[RS-DDH] Li5PS (space group P4/mmm): calculated widest gap near the Fermi level = 2.471 eV, calculated gap between filled and empty levels = 2.471 eV
[mBEEF] VTiTa3C5 (space group R3m), neutral vacancy on the carbon sublattice (v_{C}) (site 4 of 5), 40-atom cell, chemical potentials of the pure elements (remark: doubtful: it includes the strain energy of another functional's geometry): formation energy = 0.94 eV
[r²SCAN] Ir2Sr4O9 (space group P-3m1): calculated band gap = 0.00 eV
[LDA] GaRh2BaAs (space group I4mm), (100) surface plane, 4.2 Å thick film: work function = 4.37 eV
[rSCAN] PdPtSi2 (space group P2_1/m), substitutional aluminum on the silicon site (Al_{Si}) (site 1 of 2), -2% biaxial strain in the (100) plane (indexed on the ordered cell), 25% Al doping: density of states within about 0.4 eV of the Fermi level = 0.208 states/eV per atom
[HSE06] NaFeAlH6 (space group P312): calculated widest gap near the Fermi level = 3.508 eV, calculated gap between filled and empty levels = 3.508 eV
[MACE-MPA-0 (machine-learned potential)] CoOsBaO6 (space group P312): shear modulus (Hill average) = 34.24 GPa, Young's modulus (Hill average) = 90.78 GPa, elastic constant C11 = 159.9 GPa, elastic constant C12 = 76.03 GPa, elastic constant C13 = 51.58 GPa, elastic constant C33 = 119.3 GPa
[TM] CrCo3 (space group P63/mmc) (remark: doubtful): calculated band gap = 0.00 eV
[r2SCANh] BiSb11Te12 (space group Pm), close dopant pair (remark: doubtful): calculated gap between filled and empty levels = 0.162 eV
[r2SCAN+SOC] Zn2Pd3Nb (space group P4/mmm): density of states within about 0.4 eV of the Fermi level = 0.401 states/eV per atom
[AM05] VMgO3 (space group Cmcm), substitutional aluminum on the vanadium site (Al_{V}), substitution level 1/8: net spin moment of the cell = 6 μB, largest spin moment on one atom = 0.896 μB
[r2SCAN+D3(BJ)] ZrOTe (space group P4/nmm), sheet, 1 layer: formation energy = -2.34 eV/atom
[MACE-MPA-0 (machine-learned potential)] RhZrAs (space group Pnma), (010) surface plane, 7.8 Å thick film: surface energy = 1.64 J/m2
[RPA@r2SCAN] SnC7 (space group P-43m): formation energy = 1.30 eV/atom
[r²SCAN] BaSr3Zn2 (space group P4mm), (110) surface, 11.1 Å film: mean distance to the nearest neighbour = 3.252 Å, distance between the film's outermost nuclei = 8.933 Å, shortest distance between two atoms = 3.192 Å
[r²SCAN] Ga6N2PAs3 (space group P1): lattice constant a = 3.714 Å, lattice constant b = 6.440 Å, lattice constant c = 9.758 Å